Simulation summary

Compound & Symmetry & Case & Theory & Remark & Result \\
\hline
(212)-oriented twin boundary within monoclinic HfO2 & - & - & r2SCAN & - & radius of the largest interstitial hole, to the nearest nucleus 2.23 Å \\
gaseous SbEt & - & name: ethylantimony & ωB97M-V//ωB97X-D3(BJ) & - & Sb 5p share of the orbital emptied by vertical ionization 96 %; root-mean-square radius of the orbital emptied by vertical ionization 1.7 Å \\
Al2O3 on As-terminated GaAs(001) & - & Ga atom (bonded to 4 As at 2.44 to 2.51 Å; 2.3 Å into the GaAs from the interface) in a stack & PBEsol ΔSCF on HSE06 geometries & atoms' shifts narrowly missed their lab check; one small model of the interface & core-level Ga 2p binding-energy shift (relative to the mean line inside the GaAs) 0.02 eV; initial-state part of the Ga 2p shift (relative to the mean line inside the GaAs) -0.02 eV; final-state (screening) part of the Ga 2p shift (relative to the mean line inside the GaAs) 0.04 eV \\
intermetallic ScAl & Pm-3m & F at a vacancy trap on the Al sublattice, F next to 1 Al and 4 Sc & r2SCAN+rVV10 on rescaled r2SCAN geometries & not checked against measurements & binding energy of interstitial F to the vacancy (positive if they attract, without zero-point energy) 1.38 eV; binding energy of interstitial F to the vacancy (positive if they attract, with zero-point energy from r2SCAN) 1.37 eV \\
a free-standing (201) film of 5 cation layers cut from antipolar orthorhombic (Pbca) Hf0.5Zr0.5O2 & - & indexed on a 10.0 × 5.2 × 5.1 Å cell, Hf and Zr in alternate planes, bare & r2SCAN+rVV10 & not checked against measurements; it may have no barrier to the lower form; only metastable & surface energy (mean of both faces) 1.87 J/m2; energy relative to the bulk monoclinic (P21/c) phase 894.1 meV per cation; energy above the lowest structure found for this film 10 meV per cation; magnitude of the difference between its faces' vacuum levels 0.33 eV \\
m-ZrO2 & - & Li_{Zr} defect, net spin 1 μB at charge -2 and 0 μB at charge -3 & DD-r2SCAN & one charge is never the lowest (negative U); such values missed their lab check & vertical emission energy if radiative (electron capture at charge -2) 2.67 eV \\
gaseous HfCl(OMe)3 & - & name: chlorotrimethoxohafnium & binary-encounter-Bethe (BEB) theory on Hartree-Fock orbitals with an ωB97M-V threshold & not checked against measurements; Hartree-Fock's electronic state may differ from DFT's & peak total electron-impact ionization cross section 19.6 Å²; electron energy at the peak of the ionization cross section 82 eV \\
surface reaction CH2CHCHCHO(ads) + O(ads) → CH2CHCHCO(ads) + OH(ads) on Ir(211) & - & - & r2SCAN+rVV10//rev-vdW-DF2 & the same calculation in rev-vdW-DF2 missed its lab check; a much lower path may exist & activation barrier from the separately adsorbed reactants 2.46 eV \\
Pca2₁ ZrO2 with an uncompensated oxygen-vacancy concentration of 1.56% of the O sublattice & - & (001) film at 0% biaxial strain, Zr32O63 cell, single domain, axis 1 the long one and 3 along the polarization as counted from fluorite & LDA & not checked against measurements & elastic constant C44 86 GPa; elastic constant C55 94 GPa; elastic constant C66 131 GPa \\
Co–H bond scission on electron attachment to gas-phase CoH giving Co⁻ and neutral H & - & - & PBE0-D3(BJ)//ωB97X-D3(BJ) & not checked against measurements; the double hybrid and the other functionals disagree & thermochemical threshold energy at 0 K 1.63 eV \\
intermetallic RuAl & Pm-3m & Mg_{Ru} defect & RPBE on r2SCAN geometries & not checked against measurements & solution energy (against bulk Mg and bulk Ru) 0.79 eV \\
gas-phase dissociative ionization e⁻ + SnMe2(NH2) → SnMe(NH2)⁺ + CH3 + 2 e⁻ & - & - & r2SCAN-D4//ωB97X-D3(BJ) & not checked against measurements & thermochemical threshold energy at 0 K 9.06 eV \\
alpha-quartz GeO2 & P3121 & vacancy of O next to a vacancy of O, charge -1, spin 1/2, about C2 symmetry, nucleus: O with 2 Ge at 1.71 to 1.83 Å, 1.83 Å from the atom with the most spin, mean of 2 alike & DD-PBE0 on HSE06 geometries & - & isotropic ¹⁷O hyperfine coupling a 3.64 MHz; axial ¹⁷O hyperfine coupling b (A∥ = a + 2b) -3.63 MHz; quadrupole coupling eQVzz/h of ¹⁷O -7.60 MHz; net spin on the atom (in its Voronoi cell) 0.017 electrons \\
S substituting for Si at the Σ9 (221)[1-10] symmetric tilt grain boundary in fluorite CoSi2 & - & 0.79 solute atoms per nm² & LAK + Landauer transport & the same calculation in r2SCAN missed its lab check on pure metals' clean boundaries; may not be converged & specific resistance added to the clean boundary's -0.080 fΩ m²; specific resistance 1.97 fΩ m²; mean electron reflection probability 61.4 %; Landauer conductance per area 0.3114 ×10¹⁵ S/m² \\
rutile (TiO2) & - & F_{O} defect, with the pure elements as reservoirs & rev-vdW-DF2 with HSE06 band edges & not checked against measurements & formation energy with Fermi level in mid gap -1.61 eV; most stable charge with Fermi level in mid gap 1 e \\
bare Cu(111) & - & ordered monolayer of the sulfonic acid C12H26O3S (R-SO3H → RSO3* + ½ H2, R = dodecyl), 4.55 molecules per nm², 1 per cell & optB88-vdW on rev-vdW-DF2 geometries & this kind of calculation missed its lab check; such changes were mostly too negative; noisy by about 0.05 eV & change in work function on coating -1.42 eV \\
bare molybdenum(110) & - & inhibitor layer of (diethylamino)trimethylsilane (bound by SiMe3(NEt2) → C4H10N* + SiC3H9*), 1.54 nm² cell & optB88-vdW//r2SCAN+rVV10 & r2SCAN+rVV10 missed its lab check on layers' densities and losses & saturation coverage (until sites run out or further molecules gain over 0.9 eV less than the first) 1.3 molecules per nm² \\
gaseous Ge(OH)3⁻ & - & singlet, anion of: trihydroxogermanium & ωB97X-D3(BJ) & - & Hirshfeld charge on the Ge atom 0.06 e; Hirshfeld charge on each hydroxo ligand -0.35 e \\
Al(CH3CH(CH2)CH3)Cp adsorbed on Al-terminated Al3Ti(110) & - & - & rev-vdW-DF2 & some starts fell apart, so it may be short-lived & shortest bond from adsorbate Al to surface Ti 2.73 Å; shortest bond from adsorbate Al to surface Al 2.79 Å; shortest bond from adsorbate C to surface Al 2.41 Å; longest Al-C bond length within the adsorbate 2.55 Å; longest C-C bond length within the adsorbate 1.54 Å \\
single gas-phase pair of neutral Sn and Sb atoms & - & lowest electronic state found, relative to the separate atoms & scalar-relativistic LDA & not checked against measurements & interaction energy (2.4 Å apart) -3.202 eV \\
MgO & Fm-3m & B on Mg's site next to interstitial H, charge 0, C3v symmetry & PBEsol at r2SCAN's lattice & - & bond length B-H (at the defect) 1.156 Å \\
Ru2Si & Pnma & interstitial Si & PBEsol + dilute-defect thermodynamics & not checked against measurements; a host atom left its site as it relaxed; may depend on the cell's size & effective formation energy at low temperature (stoichiometric crystal) 3.27 eV \\
a-InGaZnO (In:Ga:Zn = 1:1:2) & - & O atom (neighbours Ga at 1.89 Å (which has 4 O), Zn at 1.97 Å (5 O), Zn at 2.06 Å (4 O), In at 2.63 Å (6 O); 2.02 Å from the defect) at an O vacancy (charge +2; the missing O was bonded to 2 In and 2 Zn; nearest metals Zn at 2.0 Å, In at 2.4 Å, In at 2.4 Å, Zn at 3.0 Å and Ga at 3.4 Å) & LAK on r2SCAN geometries & such values missed their lab check; a learned potential made the glass; includes a lasting rearrangement of the glass & quadrupole coupling C_Q of ¹⁷O -3.45 MHz; field-gradient asymmetry η 0.43 \\
AlN in the NaCl (B1) structure containing 50% scandium on the metal sites & - & stress-free, one quasi-random Al24Sc24N48 cell & r2SCAN+rVV10 & this method missed its lab check & energy relative to the wurtzite phase -103.4 meV per formula unit \\